Computed values

polar orthorhombic (Pca21) Hf0.5Zr0.5O2 with Ca on 3.12% of the cation sites and compensating vacancies on 1.56% of the O sites, (111) film at +3% biaxial strain, one quasi-random Zr16Hf15CaO63 cell, uniform polarization reversal with the polar and spacer layers swapping roles by HSE06 on r²SCAN+rVV10 geometries (remark: not checked against measurements; may be too low, as this method's own top may lie elsewhere) -> switching barrier 19.2 meV per formula unit
a-InGaZnO4, Ga atom (with a share of the trapped electrons; neighbours O at 1.91 and 1.98 Å; nearest metal Zn at 2.57 Å; 2.39 Å from the defect) at an O vacancy holding one H (charge -1; as H on metal; the missing O was bonded to 3 In and 1 Ga; nearest metals In at 2.1 Å, In at 2.3 Å, Ga at 2.4 Å, In at 2.6 Å and Ga at 3.7 Å) by HSE06 on r²SCAN geometries (remark: such values missed their lab check; a learned potential made the glass; metals trap two of the electrons, and in HSE06 such forms are almost never as stable as charge +1; the sign means little, as η is near 1) -> quadrupole coupling C_Q of ⁷¹Ga -41.7 MHz, field-gradient asymmetry η 0.92
gaseous NbF2Cl, name: chlorodifluoroniobium by ωB97M-V//ωB97X-D3(BJ) (remark: the singlet is spin-contaminated, so the true gap may differ much) -> electronic energy of the singlet relative to the triplet 0.19 eV
a-InGaZnO (In:Ga:Zn = 5:1:6), In atom (bonded to 5 O; 2.96 Å from the defect) at interstitial H (charge -1; as H on metal; nearest metals Zn at 1.7 Å, In at 2.0 Å, In at 2.8 Å, In at 3.0 Å and Zn at 3.1 Å) by r2SCAN (remark: not checked against measurements; a learned potential made the glass; usually not the lowest form at this charge; without the cell's charged background, about 0.2 eV higher per unit of positive charge; with the core hole its sign may differ) -> initial-state In 1s binding-energy shift (relative to its element's mean in the defect-free film) 0.56 eV, initial-state In 1s binding-energy shift (relative to the same atom without the defect) 0.05 eV
one Kr atom on free-standing monolayer h-BN with a six-atom hole (one ring) whose 6 rim atoms each carry one H, in its physisorption well by HSE06-D3(BJ) on r²SCAN+rVV10 geometries -> calculated gap between the filled and empty levels at Γ (in a periodic sheet of 72 atoms) 5.67 eV
gaseous Mo(MeCp)⁻, septet, anion of: (methylcyclopentadienyl)molybdenum by ωB97X-D3(BJ) -> Hirshfeld charge on the Mo atom -0.41 e, Hirshfeld charge on the methylcyclopentadienyl ligand -0.59 e, Hirshfeld spin population on the Mo atom 5.54, Hirshfeld spin population on the methylcyclopentadienyl ligand 0.46
non-crystalline Si3N4 with 4.3 surface NH2 and 4.3 surface NH per square nanometer, reaction [C2H3O2]* + Mo(C6H6)2 → [C2H3O2]Mo(C6H6)* + C6H6 at a full inhibitor layer of acetic acid (bound by AcOH + NH2* → C2H3O2* + NH3; 4.3 per nm²), less one molecule per cell,, lateral cell area: 1.16 nm² by rev-vdW-DF2//r²SCAN+rVV10 (remark: not checked against measurements; a structure isn't fully relaxed; from a constrained structure, not a true saddle; its edge-sharing tetrahedra may be unusually reactive; one patch of a glass that a learned potential made; the slab has a lower form; the true top may be higher) -> transition-state energy (relative to the separated reactants) -0.01 eV
W (110), bare, inhibitor layer of chlorotrimethylsilane (bound by SiMe3Cl → SiC3H9* + Cl*), 1.48 nm² supercell, coverage of 0.7 molecules/nm² by r²SCAN+rVV10 (remark: its electronic state is in doubt) -> work function 4.24 eV
Ti(NH3)Br4* → Ti(HBr)(NH2)Br3* on N/Ti-terminated TiN(100) by RPBE//rev-vdW-DF2 (remark: this method puts whole depositions too far uphill; a bond is so stretched that an adsorbate may be little more than its pieces) -> reaction energy (each species adsorbed separately) 1.23 eV
cation-codoped polar orthorhombic HfO2 containing Sc (6.25% of cation sites) and Ta (6.25% of cation sites), cell relaxed to zero stress, single Hf28Sc2Ta2O64 SQS, all units switched together via the tetragonal structure by r²SCAN+rVV10 (remark: not checked against measurements) -> switching barrier 83.5 meV per formula unit, energy of the reversed state relative to the start, with the dopants left in place -1.2 meV per formula unit, spontaneous polarization (half the charge switched along c) 54.5 μC/cm²
amorphous InGaO_x (In/Ga = 1/5), O atom (bonded to 3 Ga; 3.47 Å from the defect) at an O vacancy holding one H (charge +1; as H on metal; the missing O was bonded to 3 Ga; nearest metals Ga at 2.0 Å, Ga at 2.2 Å, Ga at 2.7 Å, Ga at 3.0 Å and Ga at 3.3 Å) by r2SCAN (remark: not checked against measurements; a learned potential made the glass; includes a lasting rearrangement of the glass; without the cell's charged background, about 0.2 eV higher per unit of positive charge; with the core hole its sign may differ) -> initial-state O 1s binding-energy shift (relative to its element's mean in the defect-free film) 0.25 eV, initial-state O 1s binding-energy shift (relative to the same atom without the defect) 0.20 eV
Mo/N-terminated β-Mo2N(001) with adsorbed MoO2 by rev-vdW-DF2 (remark: this method missed its lab check) -> adsorption energy (negative if bound) -6.32 eV, formation energy (against Mo(s), H2O(g) and H2(g)) -2.05 eV
the gas-phase dissociative ionization e⁻ + V(O)Me2 → V(O)Me⁺ + CH3 + 2 e⁻ by PBE0-D3(BJ)//ωB97X-D3(BJ) (remark: not checked against measurements) -> thermochemical threshold energy at 0 K 10.22 eV
PH adsorbed on the Si-terminated Mo5Si3(110) surface by optB88-vdW//rev-vdW-DF2 (remark: the same calculation in rev-vdW-DF2 missed its lab check; some starts fell apart, so it may be short-lived) -> formation energy (against PH3(g) and H2(g)) -1.15 eV
amorphous SiO2 surface at a coverage of 4.1 Si-CH3 groups per nm², F atom (in a molecule with no bond to the surface; bonded to C; one of 6 alike) of intact adsorbed hexafluoroacetylacetone (enol), surface coverage 0.69 nm⁻² by r²SCAN on r²SCAN+rVV10 geometries (remark: one small patch, and a learned potential made the glass; at best metastable, as a reacted form is lower) -> Bader charge of F (ground state) -0.66 e, Bader charge of F (with the core hole, counting its charge) 0.07 e, adsorbate's gain of Bader electrons with the core hole (which overstates the charge transfer) 0.04, range of the initial-state F 1s shifts over the like atoms (highest less lowest) 0.10 eV
clean α-Al2O3(0001) slab, surface Al atom (bonded to 3 O and H; 0.3 Å above the adsorbate-free surface's top heavy atom; one of 2 alike) beside reacted SiH4 (split into SiH3 (on Al and O) and H (on Al)), surface coverage 0.73 nm⁻² by PBEsol ΔSCF on r²SCAN+rVV10 geometries (remark: its lab check passed, but had no case like this; its calibration, in a metal, may not carry over; other products may be lower) -> core-level Al 2p3/2 binding energy (from the vacuum level of the adsorbate-free surface, calibrated to one measured line) 78.52 eV
amorphous GaZnO_x (Ga/Zn = 1/1), Zn atom (neighbours O at 2.00, 2.01, 2.02, 2.19 and 2.45 Å; H at 1.72 Å; nearest metal Ga at 2.95 Å; 1.72 Å from the defect) at interstitial H (charge 0; as H on metal; nearest metals Zn at 1.7 Å, Zn at 1.8 Å, Ga at 3.2 Å, Ga at 3.3 Å and Ga at 3.3 Å) by HSE06 on r²SCAN geometries (remark: a learned potential made the glass; the structure isn't a minimum in HSE06; the isotropic part lacks core polarization; this form is never the stable one in HSE06) -> isotropic ⁶⁷Zn hyperfine coupling -39.8 MHz, principal ⁶⁷Zn hyperfine value (smallest in size) -20.5 MHz, principal ⁶⁷Zn hyperfine value (middle in size) -41.2 MHz, principal ⁶⁷Zn hyperfine value (largest in size) -57.7 MHz
4H-SiC (P63mc), Cd on Si's site, on the hexagonal site of Si, net spin 1 μB at charge -1 and 0 μB at charge -2 by DD-r²SCAN (remark: such values missed their lab check) -> emission width at 0 K (electron capture at charge -1) 0.39 eV, emission width at 0 K (hole capture at charge -2) 0.35 eV
SiO2 on Si(001) under 1.5% biaxial compression, Si atom (bonded to 4 Si at 2.33 to 2.34 Å; 2.6 Å from the defect's centre; 8.9 Å into the Si from the interface) at interstitial H (charge -1; 9.0 Å into the Si from the interface) in a stack by HSE06 ΔSCF (remark: atoms' shifts narrowly missed their lab check; one small model of the interface; the frozen core made Si's shifts 12% too large in test molecules) -> core-level Si 2p binding-energy shift (relative to the mean line inside the Si without the defect) -0.58 eV
GaAuLi2 (F-43m, no. 216), no grain boundaries, completely diffuse surface scattering, orientation average by PBEsol + a Boltzmann size-effect model (remark: not checked against measurements; its bulk resistivity comes from a calculation that missed its lab check) -> thin-film resistivity at 295 K (5 nm thick) 16.3 μΩ cm, thin-film resistivity at 295 K (10 nm thick) 12.4 μΩ cm, thin-film resistivity at 295 K (20 nm thick) 10.2 μΩ cm, thin-film resistivity at 295 K (50 nm thick) 8.93 μΩ cm
a-MoO3 with 4.1 OH/nm² (Mo native oxide model), reaction O-H* + HfCl4 → O-HfCl3* + HCl at a full inhibitor layer of aniline (bound by aniline + OH* → C6H6N* + H2O; 2.7 per nm²), less one molecule per cell,, lateral cell area: 1.46 nm² by optB88-vdW//r²SCAN+rVV10 (remark: not checked against measurements; from a constrained structure, not a true saddle; one patch of a glass that a learned potential made) -> transition-state energy (relative to the separated reactants) -0.89 eV, activation barrier (from the adsorbed state) 0.52 eV, shift of the transition-state energy by the inhibitor (inhibited less uninhibited surface, each at its best site) -0.23 eV
interstitial O near the interface of amorphous Al2O3 on amorphous InGa3Zn2O8, 2.9 Å into the amorphous Al2O3 from interface 2, bonded to 4 Al at charge +2, bonded to 3 Al at charge -2 by r2SCAN (remark: one site in one model; one charge is only metastable; the glass itself may hold the carrier; the same calculation in HSE06 missed its lab check) -> transition level above valence band of amorphous InGa3Zn2O8 (+1/0) -0.40 eV
MoSi2 (I4/mmm, no. 139), C11b phase, pure shear stress on the (013) plane in the [100] direction by r2SCAN -> strain normal to the plane (at 20% shear strain) 3.5 %, strain normal to the plane (at 21% shear strain) 3.9 %, strain normal to the plane (at 21.9% shear strain) 4.2 %, strain normal to the plane (at 22.8% shear strain) 4.5 %, strain normal to the plane (at 24.5% shear strain) 5.3 %
reaction RhO(Cp)* → Rh(Cp)* + O* on Rh(111) by rev-vdW-DF2 -> Rh-O distance in the transition state (breaking bond) 2.47 Å, magnitude of the transition state's imaginary frequency (rigid slab) 120 cm-1, net Bader charge on the adsorbate in the transition state -0.37 e, zero-point correction to the forward barrier -0.02 eV
rhombohedral GeTe, Cr-on-Ge substitution by r²SCAN+rVV10 with HSE06 band edges (remark: this method missed its lab check) -> lowest stable charge -1 e
Si-I, substitutional Al dopant next to a substitutional S dopant, charge 0, spin 1/2, about Cs symmetry, nucleus: Si with 4 Si at 2.35 to 2.36 Å, 5.77 Å from the atom with the most spin, mean of 2 alike by DD-PBE0 on HSE06 geometries (remark: the isotropic part lacks core polarization) -> isotropic ²⁹Si hyperfine coupling a -30.4 MHz, axial ²⁹Si hyperfine coupling b (A∥ = a + 2b) -1.47 MHz
amorphous InZnO_x (In/Zn = 5/1), In atom (bonded to 5 O; to 6 O without the defect; 2.96 Å from the defect) at an O vacancy holding one H (charge +1; as H on metal; the missing O was bonded to 4 In; nearest metals In at 2.0 Å, In at 2.2 Å, In at 2.8 Å, In at 3.0 Å and In at 3.6 Å) by r2SCAN (remark: such values missed their lab check, which had only other elements; a learned potential made the glass; the sign means little, as η is near 1) -> quadrupole coupling C_Q of ¹¹⁵In 373 MHz, field-gradient asymmetry η 0.94
Zn at the Σ19 (116)[1-10] symmetric tilt grain boundary in bcc Mo, energetically preferred site, 0.61 nm² of boundary area per solute atom by r2SCAN -> shortest Zn-Mo distance from the solute 2.58 Å, Bader charge of the Zn solute -0.46 e, Voronoi volume of the Zn solute 14.3 Å³
a free-standing (111) film of 3 cation layers cut from cubic (Fm-3m) ZrO2, bare, held to its symmetry by one-shot HSE06 on r²SCAN+rVV10 orbitals and geometries (remark: not checked against measurements; keeps its phase only while its symmetry is held) -> surface energy (mean of both faces) 0.98 J/m2, energy relative to the bulk monoclinic (P21/c) phase 628.0 meV per cation
amorphous In-Ga-Zn oxide (In:Ga:Zn = 5:1:3), O atom (neighbours Zn at 2.08 Å (which has 4 O), In at 2.14 Å (5 O), In at 2.15 Å (5 O), In at 2.28 Å (6 O); 2.69 Å from the defect) at an O vacancy (charge 0; the missing O was bonded to 2 In and 2 Zn; nearest metals In at 1.4 Å, Zn at 1.8 Å, Zn at 2.6 Å, In at 2.6 Å and Zn at 3.1 Å) by r²SCAN ΔSCF (remark: not checked against measurements; a learned potential made the glass) -> core-level O 1s binding-energy shift (relative to its element's mean in the defect-free film) -0.27 eV
a-Ga2O3, O atom (bonded to 3 Ga; 2.97 Å from the defect) at interstitial H (charge +1; as a hydroxyl; nearest metals Ga at 2.3 Å, Ga at 2.4 Å, Ga at 2.4 Å, Ga at 2.8 Å and Ga at 3.0 Å) by r2SCAN (remark: such values missed their lab check; a learned potential made the glass) -> quadrupole coupling C_Q of ¹⁷O 6.32 MHz, field-gradient asymmetry η 0.38
Mn_5 cluster supported on a WSe2 monolayer, lowest in energy among the flat-lying isomers by r²SCAN+rVV10 (remark: the program warned about an electronic state; its magnetic state differs between methods) -> shortest Mn-Mn distance within the cluster 2.59 Å, shortest distance to a surface Se atom 2.58 Å, net Bader charge on the cluster 1.46 e, net Hirshfeld spin moment on the cluster 4.6 μB, adhesion energy against the free cluster frozen in this shape (positive if bound) 2.56 eV